## low-cristobalite SiO2(101) (single-silanol coverage: 4.9 nm⁻²), band of the wag of CH2 bonded to C and Ru (mixed with the bend of OH bonded to Si; the lower in wavenumber of 2 such; one mode per cell) at the reacting site after the step O-H* + Ru(EtCp)(dmpd) → O-Ru(dmpd)* + EtCpH (dmpd = 2,4-dimethylpentadienyl), 1.6 nm² cell
r2SCAN+rVV10 results
remark: such values missed their lab check in r2SCAN+rVV10; the product may have lower forms
vibrational frequency in the harmonic approximation: 1004 cm⁻¹

## HfO2(-111) (monoclinic, hydroxylated, terminal OH 2.3/nm², bridging OH 2.3/nm²), band of the Hf-O stretch of OH bonded to two Hf (mixed with the bend of OH bonded to two Hf; the higher in wavenumber of 2 such; one mode per cell) at the reacting site after the step O-H* + HfCl4 → O-HfCl3* + HCl, 1.3 nm² cell
rev-vdW-DF2 results
remark: such values missed their lab check in r2SCAN+rVV10; the product may have lower forms; less sure, as it couples to atoms that were held
vibrational frequency in the harmonic approximation: 592 cm⁻¹

## AlN(10-10) with 1 ML NH2 atop surface Al and 1 ML H atop surface N (one per site), band of the rock of CH3 bonded to C (mixed with the rock of CH2 bonded to C and N; the lower in wavenumber of 2 such; 2 modes per cell) at the reacting site after the step N-H* + Hf(NEtMe)4 → N-Hf(NEtMe)3* + HNEtMe, 0.9 nm² cell
r2SCAN+rVV10 results
remark: noisy force constants; the product may have lower forms
mean harmonic wavenumber weighted by IR intensity: 788 cm⁻¹
harmonic frequency ω of the deuterated analog (D for H): 581 cm⁻¹

## cubic Y2O3 (space group Ia-3), interstitial H next to interstitial O, charge -1, C1 symmetry, local vibrational mode: the highest of 5, mainly a stretch of O-H
HSE06 at r2SCAN's lattice results
remark: rough, as the stretch pulls hard on its neighbours
vibrational frequency in the harmonic approximation: 2864 cm⁻¹

## pristine Al(111), band of the symmetric Ru-C stretch of CH bonded to two C and Ru (one mode per cell) at the reacting site after the step RuCp2 → Ru(C5H5)* + C5H5*, 1.1 nm² cell
rev-vdW-DF2 results
remark: such values missed their lab check in r2SCAN+rVV10; the product may have lower forms
vibrational frequency in the harmonic approximation: 311 cm⁻¹

## β-Si3N4(0001) with 6.0 NH2/nm² and 6.0 NH/nm², band of the bend of NH bonded to two Si (the 4th highest in wavenumber of 4 such; one mode per cell) at the reacting site after the step N-H* + SiCl4 → N-SiCl3* + HCl, 1.5 nm² cell
r2SCAN+rVV10 results
remark: such values missed their lab check in r2SCAN+rVV10; the product may have lower forms
vibrational frequency in the harmonic approximation: 942 cm⁻¹
harmonic frequency ω of the deuterated analog (D for H): 678 cm⁻¹

## clean Ge(100)-p(2×2) with buckled dimers, band of the antisymmetric deformation of CH3 bonded to N (mixed with the umbrella of CH3 bonded to N; 16 modes per cell) at the reacting site after the step Hf(NMe2)4 → Hf(NMe2)3* + NMe2*, 1.3 nm² cell
rev-vdW-DF2 results
remark: the product may have lower forms
mean harmonic wavenumber weighted by IR intensity: 1417 cm⁻¹

## H/Si(001)-(2×1) (fully covered apart from the reacting sites), band of the wag of BH2 bonded to two Si (one mode per cell) at the reacting site after the step BH3(g) → BH2* + H* (at neighbouring atoms of two dimers in one row (bare Si and bare Si)), 2.4 nm² cell
DFT (PBEsol) results
remark: the product may have lower forms
vibrational frequency in the harmonic approximation: 753 cm⁻¹

## bare Ru(0001), gain peak (mostly the C-O stretch of CO bonded to Ru) in the infrared difference spectrum (after less before, reacting groups only, field normal to the surface, 20 cm-1 line width) of the step CoCp(CO)2 → Co(C5H5)(CO)* + CO*, 1.0 nm² cell
r2SCAN+rVV10 results
remark: such values missed their lab check in r2SCAN+rVV10; the product may have lower forms
vibrational frequency in the harmonic approximation: 1986 cm⁻¹

## pristine Mo(110), band of the bend of CH bonded to two C and two Mo (mixed with the C-C stretch of CH bonded to two C and two Mo; C-C stretch of CH bonded to two C and Mo; the 5th highest in wavenumber of 7 such; one mode per cell) at the reacting site before the step C5H5* + H* → CpH (earlier: CpH dissociates at a bond to H), 1.1 nm² cell
r2SCAN+rVV10 results
remark: such values missed their lab check in r2SCAN+rVV10
vibrational frequency in the harmonic approximation: 993 cm⁻¹

## a-InGaZnO4 (6.9 OH/nm²), band of the antisymmetric C-H stretch of CH3 bonded to Al (4 modes per cell) at the reacting site after the step O-H* + AlMe3 → O-AlMe2* + CH4, 1.2 nm² cell
r2SCAN+rVV10 results
remark: such values missed their lab check in r2SCAN+rVV10; one small patch, and a learned potential made the glass; the product may have lower forms
mean harmonic wavenumber weighted by IR intensity: 3060 cm⁻¹
0→1 transition wavenumber (Morse oscillator estimate): 2931 cm⁻¹
harmonic frequency ω of the deuterated analog (D for H): 2260 cm⁻¹

## zinc-blende GaAs (space group F-43m), Mg on Ga's site next to O on As's site, charge -2, Cs symmetry, local vibrational mode: the 3rd highest of 3
HSE06 at r2SCAN's lattice results
harmonic wavenumber for a supercell of 64 lattice sites with single-k-point sampling: 315 cm⁻¹

## α-gallium nitride, F–Mg defect pair (F_i–Mg_Ga), charge 0, Cs symmetry, local vibrational mode: the highest of 6, mainly a stretch of N-F
HSE06 at r2SCAN's lattice results
vibrational frequency in the harmonic approximation: 939 cm⁻¹

## hydroxylated α-Al2O3(1-102), with 4.1 terminal OH and 4.1 bridging OH per nm², band of the bend of OH bonded to three Al (the 2nd highest in wavenumber of 4 such; one mode per cell) at the reacting site after the step O-H* + HfCl4 → O-HfCl3* + HCl, 1.2 nm² cell
DFT (PBEsol) results
remark: such values missed their lab check in r2SCAN+rVV10; the product may have lower forms
vibrational frequency in the harmonic approximation: 1182 cm⁻¹

## zinc-blende SiGe (space group F-43m), vacancy of Ge next to interstitial O, an ordered alloy, charge 0, C2v symmetry, local vibrational mode: the highest of 5, an asymmetric Si-O-Si stretch
HSE06 at r2SCAN's lattice results
harmonic wavenumber for a supercell of 64 lattice sites with single-k-point sampling: 848 cm⁻¹

## beta-silicon carbide, H–vacancy defect pair (H_i–Va_C), 3C polytype, charge 0, C2v symmetry, local vibrational mode: the highest of 2, an asymmetric Si-H-Si stretch
RPBE at r2SCAN's lattice results
remark: rough, as the stretch pulls hard on its neighbours
vibrational frequency in the harmonic approximation: 1379 cm⁻¹